Computed values

GGA-PBEsol gives Ta_Ti in TiV₅Pd₂ [P-4m2] (1 in 4) an electronic DOS in a window of about ±0.4 eV centered on the Fermi energy of 1.228 states/eV per atom.

GGA-PBEsol predicts that the Cu₂ZrF₈(101) surface [I422] (14.1 Å film) has an ionization potential of 8.2 eV.

AM05 gives I_Te in In₂Te [P-3m1] (1 in 9) (remark: doubtful) an electronic DOS in a window of about ±0.4 eV centered on the Fermi energy of 0.275 states/eV per atom.

PET-OMAD-S (machine-learned potential) predicts that Ti₂V₃C₄ [C2/m] has a bulk modulus B of 226 GPa.

HSE predicts that Ti₆CuGa₂ [P-62m] has an electronic DOS in a window of about ±0.4 eV centered on the Fermi energy of 0.714 states/eV per atom, a VRH shear modulus G of 76.06 GPa, a modulus of elasticity (Hill average) of 192.6 GPa, an elastic stiffness coefficient c11 of 231.7 GPa, an elastic stiffness coefficient c12 of 104.8 GPa and an elastic stiffness coefficient c13 of 86.09 GPa.

GGA-PBEsol predicts that PdPt3Se8 [R-3] has an aggregate compressional wave velocity V_P of 4.212 km s⁻¹, a transverse sound velocity v_t of the polycrystalline aggregate of 1.904 km s⁻¹ and a Debye temperature from elastic constants of 238.6 K.

r²SCAN+D3(BJ)-ATM predicts that a freestanding sheet of Mo₂S₃Se [Pmc2₁] (2 layers) (remark: doubtful) has an electron affinity of 4.9 eV.

r²SCAN gives Sn_P (site 1 of 5) in In₃Ga₅P₈ [Amm2] (1 in 16) a lattice parameter along the a axis of 3.950 Å, a b of 16.03 Å, a c lattice constant of 11.46 Å, a mean dopant-site bond length (CN = 4) of 2.650 Å and a relative change in volume per atom of 2.071 %.

optB88-vdW predicts that La₂P₂SeS [Pnma] (remark: doubtful: it includes the strain energy of another functional's geometry) has a mixing energy relative to LaPS and LaPSe in the Pnma structure of 18.52 meV per atom.

HISS gives the (11-20) surface of TlCdInBr6 [P312] (3.5 Å film) a calculated minimum vertical band gap of 5.015 eV.

PET-MAD-S 1.6 (machine-learned potential) gives the NaMg₂AlSe₄(100) surface [I-42m] (12.6 Å film) an E_surf of 0.7 J m⁻².

GGA-PBEsol predicts that the (11-20) surface of Ru3Ir3Co [R3m] (4.0 Å film) has an average distance from each atom to its closest neighbor of 2.470 Å, a slab thickness between the outermost nuclei of 2.484 Å and a shortest interatomic distance d_min of 2.272 Å.

HSE03+SOC gives the (10-10) surface of Ca2Pd [P-62m] (6.8 Å film) (remark: doubtful: this k-mesh is coarse for a metal) an ionization potential of 2.8 eV.

HISS gives the Mn₂Zn₅(110) surface [C2/c] (8.6 Å film) (remark: not the ground state) a calculated electronic band gap of 0.0 eV.

r²SCAN predicts that MgTiNi [P4/nmm] has an atomic volume of 16 Å³/atom.

MS1 predicts that HfAgCuIn [F-43m] has a calculated electronic band gap of 0.0 eV.

HSE gives In_Sn in SnGeSi₄ [P-3m1] (1 in 6) an electronic DOS in a window of about ±0.4 eV centered on the Fermi energy of 0.060 states/eV per atom.

GGA-PBEsol predicts that neutral V_Al (next to 4 Ag and 8 Al) in TiAgAl₂ [P4mm] (32-atom cell, from the pure elements) has a formation energy E_f of 0.4 eV.

PET-OMat-S (machine-learned potential) gives neutral V_Ge in InSbGeTe₄ [R3m] (28-atom cell, from the pure elements) (remark: doubtful: it includes the strain energy of another functional's geometry) a formation energy E_f of 0.6 eV.

r²SCAN gives neutral Gaᵢ in MgAu₈Ga₂ [P-1] (33-atom cell, from the pure elements) a formation energy E_f of 0.7 eV.

PET-OMAD-S (machine-learned potential) predicts that HfAuAg [P4/nmm] (remark: without LO-TO splitting) has an ω_max(Γ) of 156 cm-1.

r²SCAN predicts that a thin (10-10)-oriented layer of Fe₃Ga (about 13 Å thick, with Ni for the outermost Fe) has an E_vac − E_F of 4.8 eV.

r²SCAN predicts that the KIrS₂(11-20) surface [R-3m] (5.6 Å film) has an average distance from each atom to its closest neighbor of 2.526 Å, a slab thickness between the outermost nuclei of 4.844 Å and a shortest interatomic distance d_min of 2.287 Å.

OFR2 gives neutral V_As in Hf₆PdAs₂ [P31m] (27-atom cell) an electronic DOS in a window of about ±0.4 eV centered on the Fermi energy of 0.778 states/eV per atom.

PET-MAD-S 1.6 (machine-learned potential) gives the Ba₂SrS₃(10-10) surface [P-3m1] (7.6 Å film) an E_surf of 0.9 J m⁻².

LDA predicts that Bi₄SeTe₅ [C2/m] (remark: doubtful: it includes the strain energy of another functional's geometry) has a ΔE_f of -0.1 eV/atom.

GGA-PBEsol predicts that the (110) surface of NpTe [Fm-3m] (6.5 Å film) has an electronic DOS in a window of about ±0.2 eV centered on the Fermi energy of 4.399 states/eV per atom and a maximum spin magnetic moment on a single atom of 4.044 μ_B.

SevenNet-l3i5 (machine-learned potential) gives the Ba₂Pt(11-20) surface [R-3m] (11.3 Å film) an E_surf of 0.3 J m⁻².

r²SCAN gives neutral V_Se (next to 3 Cd and 1 Hg) in Cd₃HgSe₂Te₂ [Pm] (32-atom cell, from the pure elements) a formation energy E_f of 2.1 eV.

r²SCAN predicts that the (100) surface of V7W2Mo2 [C2/m] (10.8 Å film) has an E_surf of 3.2 J m⁻².

PBEsol+DMFT gives Re₂Pd₅Cu [I4/mmm] a largest paramagnetic-state d-shell local moment at long times of 0.043 μ_B, a maximum equal-time d-shell moment of 0.795 μ_B and a mass enhancement factor of 1.023.

r²SCAN+SOC gives the Ag₄Cu(110) surface [Pmmm] (9.1 Å film) an E_vac − E_F of 4.4 eV.